First-principles data

We ran vdW-DF-cx on ZrAl2Si2 in P-3m1 and found that its density of states within about 0.2 eV of the Fermi level is 0.270 states/eV per atom. We ran OFR2 on ordered Sn0.5Ge1.5C in P3m1 ((0001) plane strained biaxially by +1.6%) and found that its density of states within about 0.2 eV of the Fermi level is 0.113 states/eV per atom, its energy relative to the unstrained cell is 4.539 meV/atom and its mean in-plane stress, positive in tension is 3.361 GPa. We ran mBEEF on Dy2AsO2 in I4/mmm (at the lattice parameters of Sc2AsO2) and found that its density of states within about 0.2 eV of the Fermi level is 0.454 states/eV per atom, its spin polarisation near the Fermi level is -68.62 % and its largest spin moment on one atom is 4.666 μB. We ran AM05 on Ag4SnSb in P4/mmm (+1.5% biaxial strain in the (110) plane, other dimensions held) and found that its density of states within about 0.2 eV of the Fermi level is 0.335 states/eV per atom, its energy relative to the unstrained cell is 5.334 meV/atom and its mean in-plane stress, positive in tension is 2.843 GPa. We ran N12-SX on β-CoGa ((111) plane strained biaxially by +1%) and found that its density of states within about 0.2 eV of the Fermi level is 0.258 states/eV per atom, its mean Fermi velocity is 5.487 10⁵ m/s, its energy relative to the unstrained cell is 2.715 meV/atom and its mean in-plane stress, positive in tension is 4.020 GPa. We ran MS0 on Sc3Se2S in Immm (+2% uniaxial strain along [001]) and found that its density of states within about 0.2 eV of the Fermi level is 0.519 states/eV per atom, its energy relative to the unstrained cell is 2.188 meV/atom and its uniaxial stress, positive in tension is 2.087 GPa. We ran LDA on Fe2Co in P-3m1 ((0001) plane strained biaxially by -1.5%) and found that its density of states within about 0.2 eV of the Fermi level is 0.656 states/eV per atom, its spin polarisation near the Fermi level is -16.05 % and its largest spin moment on one atom is 2.592 μB. When SnP in R-3m is calculated with r2SCAN+D3(BJ), the density of states within about 0.2 eV of the Fermi level is 0.039 states/eV per atom. When NiZnAl in P42/mmc (at the lattice parameters of NiZnGa) is calculated with r2SCAN, the density of states within about 0.2 eV of the Fermi level is 0.355 states/eV per atom, the largest spin moment on one atom is 0.000 μB, the Drude plasma energy (mean over directions) is 6.409 eV, the Drude plasma energy (in the basal plane) is 6.939 eV, the Drude plasma energy (along c) is 5.189 eV and the resistivity times mean free path, ρλ (mean over directions) is 10.31 10⁻¹⁶ Ω m². We ran MS1 on MoCo in Pmma and found that its density of states within about 0.2 eV of the Fermi level is 0.835 states/eV per atom and its mean Fermi velocity is 4.179 10⁵ m/s. When ScZrV2Bi2 in I4mm (at the lattice parameters of ScZrV2Sb2) is calculated with r2SCAN+SOC, the density of states within about 0.2 eV of the Fermi level is 0.547 states/eV per atom. We ran r2SCAN on MgLa2 in I4/mmm and found that its density of states within about 0.2 eV of the Fermi level is 1.131 states/eV per atom, its mean Fermi velocity is 3.429 10⁵ m/s, its Drude plasma energy (mean over directions) is 4.068 eV, its Drude plasma energy (in the basal plane) is 4.444 eV, its Drude plasma energy (along c) is 3.186 eV and its resistivity times mean free path, ρλ (mean over directions) is 12.52 10⁻¹⁶ Ω m². When MgZr2Au3 in P4/mmm is calculated with HISS, the density of states within about 0.2 eV of the Fermi level is 0.562 states/eV per atom. We ran mBEEF on ordered HgS0.75Se0.25 in I4/mmm and found that its density of states within about 0.2 eV of the Fermi level is 0.450 states/eV per atom. When SrCuGe in P63/mmc (+1.6% biaxial (11-20) strain at constant perpendicular cell length) is calculated with HSE06, the density of states within about 0.2 eV of the Fermi level is 0.442 states/eV per atom, the energy relative to the unstrained cell is 3.961 meV/atom and the mean in-plane stress, positive in tension is 1.686 GPa. We ran r2SCAN+SOC on Hf2Ta2CN in Cmmm and found that its density of states within about 0.2 eV of the Fermi level is 0.395 states/eV per atom. We ran LDA on V2NbFe in P4/mmm and found that its density of states within about 0.2 eV of the Fermi level is 0.956 states/eV per atom, its mean Fermi velocity is 3.294 10⁵ m/s, its spin polarisation near the Fermi level is 18.71 % and its largest spin moment on one atom is 0.802 μB. We ran PBEsol on tetragonal YC2 in I4/mmm (uniaxial ε_[110] = +2%, ε_⊥ = 0) and found that its density of states within about 0.2 eV of the Fermi level is 0.255 states/eV per atom, its mean Fermi velocity is 9.290 10⁵ m/s, its energy relative to the unstrained cell is 3.610 meV/atom and its uniaxial stress, positive in tension is 4.160 GPa. When TiMo2Pt in Ama2 is calculated with LAK, the density of states within about 0.2 eV of the Fermi level is 0.869 states/eV per atom. When HgPbSn2Te4 in P2/m is calculated with r2SCAN (remark: doubtful), the density of states within about 0.2 eV of the Fermi level is 0.304 states/eV per atom. We ran HSE06 on Cu5Ge in R32 ((0001) plane strained biaxially by +1.6%) and found that its density of states within about 0.2 eV of the Fermi level is 0.248 states/eV per atom, its energy relative to the unstrained cell is 5.003 meV/atom and its mean in-plane stress, positive in tension is 3.612 GPa. We ran r2SCAN on TiNbCu in P4/nmm and found that its density of states within about 0.2 eV of the Fermi level is 0.874 states/eV per atom, its Drude plasma energy (mean over directions) is 5.231 eV, its Drude plasma energy (in the basal plane) is 5.847 eV, its Drude plasma energy (along c) is 3.704 eV, its resistivity times mean free path, ρλ (mean over directions) is 7.850 10⁻¹⁶ Ω m² and its resistivity times mean free path, ρλ (in the basal plane) is 6.266 10⁻¹⁶ Ω m². When Cu2PdZn4 in I4/mmm is calculated with WC+SOC, the density of states within about 0.2 eV of the Fermi level is 0.259 states/eV per atom. When Ag2Zn in I4/mmm (+2.4% biaxial (100) strain at constant perpendicular cell length) is calculated with r2SCAN, the density of states within about 0.2 eV of the Fermi level is 0.277 states/eV per atom, the mean Fermi velocity is 11.89 10⁵ m/s, the energy relative to the unstrained cell is 12.06 meV/atom and the mean in-plane stress, positive in tension is 4.539 GPa.